DFT results

Within LDA, hexagonal diamond Sn is found to have an average DOS within approximately ±0.2 eV of the Fermi level of 0.073 states/eV per atom.
VN (P63mc) was studied in r²SCAN, where its average DOS within approximately ±0.2 eV of the Fermi level equals 0.442 states/eV per atom.
AgSbO₃ (#221) was studied in PBEsol (remark: doubtful), where its average DOS within approximately ±0.2 eV of the Fermi level equals 0.171 states/eV per atom.
Within r2SCAN+rVV10, Sr₂FeNbO₆ (#123) (on the lattice of Ba2FeNbO6) is found to have an average DOS within approximately ±0.2 eV of the Fermi level of 0.142 states/eV per atom, a degree of spin polarisation around EF of -57.39 % and a largest local magnetic moment (spin contribution) of 4.028 Bohr magnetons.
TeMoSe₆ (#123) (at 5 GPa) was studied in revTPSS, where its average DOS within approximately ±0.2 eV of the Fermi level equals 0.651 states/eV per atom.
Within PBE, WMoCu3Al3 (Pmm2) (-0.8% uniaxial strain along [100]) is found to have an average DOS within approximately ±0.2 eV of the Fermi level of 0.523 states/eV per atom, an energy difference ΔE with respect to the unstrained lattice of 0.263 meV atom⁻¹ and a uniaxial tensile stress (negative in compression) of -0.683 GPa.
ReSSe (P-3m1) was studied in rev-vdW-DF2, where its average DOS within approximately ±0.2 eV of the Fermi level equals 0.656 states/eV per atom, its modulus of rigidity (Hill average) equals 24.36 GPa, its Hill-averaged Young's modulus equals 62.33 GPa, its elastic modulus C11 equals 116.8 GPa, its elastic modulus C12 equals 10.85 GPa and its elastic modulus C13 equals 32.92 GPa.
A sheet of MoSnS₂Te₂ (on the lattice of MoReS2Te2) was studied in PBE+rVV10L, where its average DOS within approximately ±0.2 eV of the Fermi level equals 0.447 states/eV per atom.
Within RPBE, RhPtAl₂ (#123) is found to have an average DOS within approximately ±0.2 eV of the Fermi level of 0.391 states/eV per atom and a Fermi-surface average of vF of 5.928 10⁵ m/s.
ZrVTe₈ (#89) was studied in r²SCAN, where its average DOS within approximately ±0.2 eV of the Fermi level equals 0.225 states/eV per atom, its degree of spin polarisation around EF equals 12.71 % and its largest local magnetic moment (spin contribution) equals 1.407 Bohr magnetons.
GaAlNP (#6) (+6.75% shear strain between [010] and [100]) was studied in PBE, where its average DOS within approximately ±0.2 eV of the Fermi level equals 0.071 states/eV per atom, its energy difference ΔE with respect to the unstrained lattice equals 11.45 meV atom⁻¹ and its shearing stress (τ) equals 3.432 GPa.
MoAs (#109) was studied in rev-vdW-DF2, where its average DOS within approximately ±0.2 eV of the Fermi level equals 0.739 states/eV per atom and its Fermi-surface average of vF equals 3.319 10⁵ m/s.